Calculated properties

According to harmonic transition-state theory on rev-vdW-DF2, H2* → 2 H* on silicon-terminated tetragonal WSi2(112) precovered with 9.6 chlorine atoms per square nanometre (cell cross-section 1.24 nm^2) (remark: this method missed its lab check on clean surfaces' barriers; a stray imaginary mode, so a lower structure may lie near; the surface itself rearranges; the layer rearranges into a lower form than its reference; the barrier may be far too high, as the path may not begin at the reactant's lowest pose; the saddle has no imaginary mode on a rigid slab; counts from the reactant's rearranged layer; the search may have missed a lower arrangement of the layer; may include a further rebuilding of the surface; DFT didn't follow the whole path) has a decadic logarithm of the forward rate coefficient in s⁻¹ at 200 °C of 2.6, a decadic logarithm of the forward rate coefficient in s⁻¹ at 300 °C of 3.8 and a decadic logarithm of the forward rate coefficient in s⁻¹ at 400 °C of 4.6.
At the PBE0-D3(BJ)/SMD//B3LYP-D4 with 12 explicit outer waters level, the aqueous equilibrium [Ti(H2O)6]³⁺ + NO3⁻ ⇌ [Ti(NO3)(H2O)5]²⁺ + H2O (ligand, in any protonation state: nitrate) (remark: the same calculation in ωB97M-V/SMD missed its lab check; the method's mean absolute error on like measurements is 3.3 log units) shows a base-10 logarithm of the binding constant K at 25 °C of 0.0.
At the rev-vdW-DF2 level, Ni impurity at the coincidence-matched Rh(111)/bilayer-graphene heterointerface (area per solute 0.81 nm², commensurate at 13:16 surface cells, twist angle of 13.9°, in-plane strains of -1.6% and -1.6% in the graphene) (remark: not checked against measurements; an idealized interface, with no sites tried inside the graphene) shows an energy change on moving the solute from a substitutional site in bulk Rh to the most stable segregation site of -0.07 eV.
According to TASK on r²SCAN geometries, GaN (P63mc) with In on 2.78% of the Ga sites (1.2×10²¹ cm⁻³) (periodic array of neutral dopants, at the undoped r2SCAN lattice, no spin-orbit coupling) (remark: the same calculation in HSE06 missed its lab check) has a computed E_g(doped) − E_g(undoped), taken between host-like band edges of -0.061 eV.
At the r²SCAN on HSE06 geometries level, the yttrium-yttrium pair (Y_Hf–Y_Hf) in monoclinic HfO2 (charge -1, spin 1/2, about C1 symmetry, nucleus: Y with 7 O at 2.17 to 2.31 Å, part of the defect, 2.26 Å from the atom with the most spin) (remark: a lower, rearranged state exists; the isotropic part lacks core polarization) shows a ⁸⁹Y isotropic hyperfine coupling constant of 3.92 MHz and a ⁸⁹Y dipolar hyperfine coupling constant T (A∥ = A_iso + 2T) of -0.24 MHz.
According to r²SCAN+rVV10//rev-vdW-DF2, HCHO on the TMM-covered Ru(0001) surface (2.9 TMM nm⁻²) (1.02 nm² cell, tmm: trimethylenemethane) (remark: the same calculation in rev-vdW-DF2 missed its lab check on clean surfaces) has an adsorption energy E_ads (negative = bound) of -1.35 eV and a ΔE_ads relative to the clean surface (positive = weaker adsorption) of 0.26 eV.
At the PBEsol level, the band of the Si-N stretch of NH2 bonded to Hf and Si (mixed with the motion of the slab's own bonds; 5 modes per cell) at the reacting site before the step N-HfCl3* + NH3 → N-HfCl2(NH2)* + HCl (earlier: HfCl4 binds at N-H and loses Cl as HCl) on β-Si3N4(0001) with 6.0 NH2 and 6.0 NH per nm² (1.5 nm² cell) (remark: not checked against measurements) shows an out-of-plane IR intensity per cell of 120 km/mol.
At the RPBE level, diffusion of the pair of substitutional Sb and a vacancy on Si sites along the coincidence interface of tetragonal MoSi2(110) with N-terminated TiN(111) (near-coincidence 4:9 cell, rotated through 0.1°, TiN layer under 0.9% and 0.6% in-plane strain) (remark: the same calculation in r2SCAN missed its lab check; an idealized interface) shows a point-defect segregation energy from bulk MoSi2 (negative if exothermic) of -1.82 eV.